Crystal & Space group & System & Theory & Remark & Result & experiment \\
\hline
Au2BaSeSiTe3 & P1 & [100] axis strained uniaxially by +1.6% & PBEsol & without LO-TO splitting & ω_max(Γ) 373 cm-1 & - \\
BeHgGeS4 & I-4 & on the lattice of BeHgGeSe4 & HISS & without LO-TO splitting & ω_max(Γ) 462 cm-1 & - \\
PRh & Pnma & in the CoP lattice & PBEsol & - & theoretical band gap E_g 0.00 eV & unstrained PRh (phase not stated): band gap = 0 eV (a metal, no gap) \\
GeNi & P6_3/mmc & in the NiSn lattice & LDA & - & magnetization M 0.00 μB per atom & - \\
anatase O2Ti & - & +2% (100) biaxial strain, out-of-plane dimension fixed & TASK & - & theoretical minimum direct band gap 3.202 eV & unstrained O2Ti (anatase, I41/amd): smallest direct gap = 3.5 eV \\
C2Mg4SbSn & P-6m2 & - & r2SCAN+SOC & - & electronic density of states near the Fermi level (within about 0.2 eV) 0.683 states/eV per atom & - \\
Co2Fe2MnSc & Imm2 & - & MACE-MPA-0 (machine-learned potential) & - & formation energy from the elements -0.13 eV/atom & - \\
AlB3N4 & Cm & - & GFN1-xTB (tight binding) & - & volume 7.5 Å³/atom & - \\
Ge9Si & I-4m2 & - & LDA & - & softest optical mode frequency at q = 0 (negative if unstable) 65.05 cm-1 & - \\
Cu4S3O & I-42m & at 7.5 GPa & PBEsol & - & volume 14.3 Å³/atom & - \\
L12 CrPd3 & Pm-3m & - & PET-OMat-S (machine-learned potential) & not the ground state & volume 14.8 Å³/atom & - \\
HgIn4SSb4 & R3m & [1-100] axis strained uniaxially by +2% & PBEsol & - & E_strained − E_unstrained 1.881 meV atom⁻¹; uniaxial normal stress (compression negative) 0.953 GPa & - \\
Hg4S3Se & I4/mmm & - & mBEEF & - & volume 21.8 Å³/atom & - \\
scheelite LuO4V & - & - & PBEsol & - & c44 58.72 GPa; Poisson's ratio ν_H in the Hill approximation 0.331; polycrystalline P-wave velocity 5.848 km s⁻¹; v_t (polycrystal) 2.939 km s⁻¹; elastic Debye temperature θ_D 438.1 K & - \\
GeIn2Ni2 & P-3m1 & - & r2SCAN & - & formation energy from the elements -0.16 eV/atom & - \\
Fr2I6KLa & Fm-3m & - & HISS & - & theoretical minimum direct band gap 4.772 eV & - \\
AlPt4Ti & Cmmm & +3% (001) biaxial strain, out-of-plane dimension fixed & r2SCAN & without LO-TO splitting & ω_max(Γ) 338 cm-1 & - \\
AlAu2Mg & Cm & - & PBEsol & - & electronic density of states near the Fermi level (within about 0.2 eV) 0.228 states/eV per atom; Fermi velocity averaged over the Fermi surface 10.45 10⁵ m/s; Voigt–Reuss–Hill shear modulus 33.63 GPa; Hill Young's modulus E_H 91.42 GPa; intraband plasma frequency ω_p (isotropic average) 6.690 eV; ρ × λ (directional average) 12.82 10⁻¹⁶ Ω m² & - \\
Cu2P2PbSr & P-3m1 & - & MS2 & doubtful: it includes the strain energy of another functional's geometry & formation energy from the elements -0.38 eV/atom & - \\
MgNaSb & F-43m & - & LDA & doubtful & static dielectric constant 13.5 & - \\
Ca2NaP2Rb & P4mm & - & DD-RSH-CAM & - & theoretical band gap E_g 2.12 eV & - \\
Lu2AsTe & R3m & - & r2SCAN & - & calculated density 9.099 g/cm^3; mean distance to the closest neighbouring atom 2.856 Å; unit cell dimension a 4.043 Å; cell length c 21.37 Å; mean bond length between the Lu site and its 6 nearest neighbours 2.943 Å & - \\
P2YZr & C2/m & - & r2SCAN & - & electronic density of states near the Fermi level (within about 0.4 eV) 0.363 states/eV per atom; largest normal-mode wavenumber at the simulation cell's Brillouin-zone center 347.5 cm-1 & - \\
InAlN2 & P3m1 & +0.8% uniaxial strain along [1-100] & PBEsol & - & theoretical band gap E_g 0.91 eV & Al0.5In0.5N (alloy, wurtzite, P63mc): optical gap = 2.56 eV (film, sputtered on sapphire, degenerate n-type 10^20-10^21 cm-3, Burstein-Moss shifted) \\
MgSe2Zr & P6_3/mmc & - & r2SCAN & - & formation energy from the elements -1.44 eV/atom & - \\
NbB & Pnma & - & PBEsol & - & electronic density of states near the Fermi level (within about 0.2 eV) 0.218 states/eV per atom; Voigt–Reuss–Hill shear modulus 211.1 GPa; Hill Young's modulus E_H 505.6 GPa; Poisson's ratio ν_H in the Hill approximation 0.198; polycrystalline P-wave velocity 8.545 km s⁻¹; v_t (polycrystal) 5.245 km s⁻¹ & - \\
Ge2SnTe2Ti & P4mm & [001] axis strained uniaxially by -1.2% & LDA & without LO-TO splitting & ω_max(Γ) 220 cm-1 & - \\
AlC2Ta2Zr & P6_3mc & - & MACE-MPA-0 (machine-learned potential) & - & formation energy from the elements -0.65 eV/atom & - \\
Ag3PtTa2 & R-3m & - & EAM (force field) & without LO-TO splitting & ω_max(Γ) 296 cm-1 & - \\
ZrPbO4 & I41/a & - & r2SCAN & - & electron band mass 0.41 m_e & - \\
double perovskite F6GaK2Na & - & - & r2SCAN & - & volume 13.9 Å³/atom & - \\
PdPtSr4 & P-1 & - & HSE06 & - & electronic density of states near the Fermi level (within about 0.4 eV) 0.410 states/eV per atom & - \\